Computed values

At the Boltzmann equation in r2SCAN, with Ag's mass set to 24 level, Ag2MgGeS4 in I-4 (temperature: 300, mass of: Ag, mass: 24.0) shows a mean lattice thermal conductivity at 300 K by the Boltzmann equation in r2SCAN, with one element's mass changed of 1.47 W/(m K), a lattice thermal conductivity in its best direction at 300 K by the Boltzmann equation in r2SCAN, with one element's mass changed of 1.51 W/(m K), a lattice thermal conductivity in its worst direction at 300 K by the Boltzmann equation in r2SCAN, with one element's mass changed of 1.39 W/(m K), a ratio of the best direction's lattice thermal conductivity to the worst's at 300 K by the Boltzmann equation in r2SCAN, with one element's mass changed of 1.09, a mean lattice thermal conductivity with one isotope of each element at 300 K by the Boltzmann equation in r2SCAN, with one element's mass changed of 1.48 W/(m K) and a mean width of the phonons, as a share of their frequency, at 300 K by the Boltzmann equation in r2SCAN, with one element's mass changed of 5.79 %.
At the Boltzmann equation in r2SCAN+rVV10, with Mg's mass set to 112.4 level, chalcopyrite MgGeAs2 (temperature: 300, mass of: Mg, mass: 112.4) shows a mean lattice thermal conductivity at 300 K by the Boltzmann equation in r2SCAN, with one element's mass changed of 9.93 W/(m K), a lattice thermal conductivity in its best direction at 300 K by the Boltzmann equation in r2SCAN, with one element's mass changed of 10.10 W/(m K), a lattice thermal conductivity in its worst direction at 300 K by the Boltzmann equation in r2SCAN, with one element's mass changed of 9.85 W/(m K), a ratio of the best direction's lattice thermal conductivity to the worst's at 300 K by the Boltzmann equation in r2SCAN, with one element's mass changed of 1.03, a mean lattice thermal conductivity with one isotope of each element at 300 K by the Boltzmann equation in r2SCAN, with one element's mass changed of 10.30 W/(m K) and a mean width of the phonons, as a share of their frequency, at 300 K by the Boltzmann equation in r2SCAN, with one element's mass changed of 0.85 %.
According to Boltzmann equation in r2SCAN, with Lu's mass set to 24.3, olivine Lu2ZnS4 (temperature: 300, mass of: Lu, mass: 24.3) has a mean lattice thermal conductivity at 300 K by the Boltzmann equation in r2SCAN, with one element's mass changed of 5.31 W/(m K), a lattice thermal conductivity in its best direction at 300 K by the Boltzmann equation in r2SCAN, with one element's mass changed of 5.88 W/(m K), a lattice thermal conductivity in its worst direction at 300 K by the Boltzmann equation in r2SCAN, with one element's mass changed of 4.41 W/(m K), a ratio of the best direction's lattice thermal conductivity to the worst's at 300 K by the Boltzmann equation in r2SCAN, with one element's mass changed of 1.33, a mean lattice thermal conductivity with one isotope of each element at 300 K by the Boltzmann equation in r2SCAN, with one element's mass changed of 5.42 W/(m K) and a mean width of the phonons, as a share of their frequency, at 300 K by the Boltzmann equation in r2SCAN, with one element's mass changed of 1.41 %.
At the Boltzmann equation in r2SCAN, with Zn's mass set to 24.3 level, BeZnSi2P4 in I-4 (temperature: 300, grain: 20, mass of: Zn, mass: 24.3) shows a mean lattice thermal conductivity at 300 K by the Boltzmann equation in r2SCAN, with one element's mass changed of 71.14 W/(m K), a lattice thermal conductivity in its best direction at 300 K by the Boltzmann equation in r2SCAN, with one element's mass changed of 72.22 W/(m K), a lattice thermal conductivity in its worst direction at 300 K by the Boltzmann equation in r2SCAN, with one element's mass changed of 70.60 W/(m K), a ratio of the best direction's lattice thermal conductivity to the worst's at 300 K by the Boltzmann equation in r2SCAN, with one element's mass changed of 1.02, a mean lattice thermal conductivity with one isotope of each element at 300 K by the Boltzmann equation in r2SCAN, with one element's mass changed of 73.14 W/(m K) and a mean width of the phonons, as a share of their frequency, at 300 K by the Boltzmann equation in r2SCAN, with one element's mass changed of 0.32 %.